Simulation summary

## GaP (F-43m) with a substitutional magnesium concentration of 1.5×10²¹ cm⁻³ (6.25% of the gallium sublattice), periodic array of neutral dopants, at the undoped r2SCAN lattice, site symmetry -43m
DFT-r2SCAN results
remark: not checked against measurements
average first-shell distance around magnesium: 2.461 Å
displacement of the Mg atom from its ideal lattice site: 0.00 Å
⟨dNN⟩ of the replaced atom in the pure host: 2.361 Å